formula  space group  system  method  remark  result
ScGaO3  Cm  neutral gallium-on-scandium antisite defect (6-fold site), 30-atom simulation cell  GGA-PBE  -  computed largest eigenvalue gap in the neighborhood of the Fermi level 2.576 eV; computed energy gap between occupied and unoccupied states 2.576 eV
Al10CoMo  R-3  -  MACE-MPA-0 (machine-learned potential)  -  B_0 119 GPa
thortveitite-type V2Zn2O7  -  -  HSE  -  computed bandgap energy 3.32 eV
Be9Mg2Ga  P-62m  -  r²SCAN  -  B_0 85 GPa
ordered LiTa0.5Nb0.5O3  R3  niobium-site tungsten, sublattice concentration 1/4  GGA-PBEsol  -  cell length a 5.144 angstrom; lattice parameter c 13.76 angstrom; average bond length at the dopant site (6 nearest neighbors) 1.944 angstrom; per-atom volume change ΔV/V_0 -0.047 %
Suzuki phase MnNa6Cl8  -  -  RPBE  -  largest atomic spin magnetic moment 4.375 μ_B
ordered AgGa0.5Al0.5Se2  I-4  gallium-site mercury, sublattice concentration 1/4  DFT-LDA  doubtful: it includes the strain energy of another functional's geometry  substitution energy 1.72 eV
FeMn  Pm-3m  (110) surface, 5.9 Å film  WC  doubtful: the cells may differ in a second way, such as a distortion that only some of them made, so their differences needn't come from the stated change  density of states within about 0.2 eV of the Fermi energy 1.768 states/eV per atom
AlGa2AsSb2 (100) surface  Imm2  8.6 Å thick film  GGA-PBE  -  ionization potential 4.67 eV
TaTiS2Se2  C2/m  -  PBE+D3(BJ)  -  density of states within about 0.2 eV of the Fermi energy 0.417 states/eV per atom
ScLaSi  I4/mmm  -  WC  -  density of states within about 0.2 eV of the Fermi energy 1.276 states/eV per atom
BiSbSeTe2  R3m  atomically thin sheet, layer count 1  PBE+D3(BJ)  doubtful  CBM depth below vacuum 4.32 eV